First-principles data

Within LAK on r²SCAN geometries, an In atom (neighbours O at 2.04, 2.13, 2.13, 2.17 and 2.17 Å; nearest metal Zn at 3.01 Å; 4.26 Å from the defect) at an O vacancy with one H 2.6 Å away (charge 0; as H on metal; the missing O was bonded to 1 Ga and 3 Zn; the metals nearest to the vacant site are Ga at 2.0 Å, Zn at 2.3 Å, Zn at 2.6 Å, Zn at 2.8 Å and Zn at 3.3 Å) in low-density a-InGaZnO4 (ρ = 5.53 g/cm³) (remark: a learned potential made the glass; the structure isn't a minimum in HSE06; it may ionize in a larger cell; this form is never the stable one in HSE06) is found to have a site-projected s spin magnetisation (PAW sphere) of 0.008 electrons, a p-projected spin density integrated over the atomic PAW sphere of 0.001 electrons and a d spin density integrated over the atom's PAW sphere of 0.000 electrons.
An O atom (neighbours Ga at 1.87 Å (which has 4 O), Ga at 1.88 Å (4 O), Ga at 1.89 Å (3 O); 3.6 Å from the defect) at an O vacancy holding one H (charge 0; as H on metal; the missing O was bonded to 3 Ga; nearest metals Ga at 1.9 Å, Ga at 2.1 Å, Ga at 2.3 Å, Ga at 3.1 Å and Ga at 3.1 Å) in amorphous form of Ga2O3 was studied in HSE06 on r²SCAN geometries (remark: a learned potential made the glass; this form is never the stable one in HSE06), where its site-projected s spin magnetisation (PAW sphere) equals 0.011 electrons and its p-projected spin density integrated over the atomic PAW sphere equals 0.041 electrons.
An O atom (neighbours In at 2.05 Å (which has 5 O), In at 2.07 Å (3 O), In at 2.19 Å (5 O); 2.92 Å from the defect) at an O vacancy with one H 3.3 Å away (charge 0; as H on metal; the missing O was bonded to 1 In, 1 Ga and 1 Zn; the metals nearest to the vacant site are In at 1.7 Å, Zn at 2.1 Å, In at 2.2 Å, Ga at 3.4 Å and In at 3.5 Å) in amorphous mixed oxide of indium, gallium and zinc in the atomic proportions 2:1:2 was studied in r2SCAN meta-GGA (remark: a learned potential made the glass; this form is never the stable one in HSE06), where its site-projected s spin magnetisation (PAW sphere) equals 0.004 electrons and its p-projected spin density integrated over the atomic PAW sphere equals 0.081 electrons.
An O atom (neighbours In at 2.15 Å (which has 5 O), In at 2.20 Å (4 O), In at 2.22 Å (6 O), In at 2.40 Å (6 O); 3.27 Å from the defect) at an O vacancy holding one H (charge 0; as H on metal; the missing O was bonded to 2 In and 1 Ga; nearest metals In at 2.0 Å, Ga at 2.2 Å, Ga at 2.9 Å, In at 3.3 Å and In at 3.6 Å) in indium gallium oxide (amorphous, 3 In per 1 Ga) was studied in HSE06 on r²SCAN geometries (remark: a learned potential made the glass; it may ionize in a larger cell; this form is never the stable one in HSE06), where its site-projected s spin magnetisation (PAW sphere) equals 0.012 electrons and its p-projected spin density integrated over the atomic PAW sphere equals 0.045 electrons.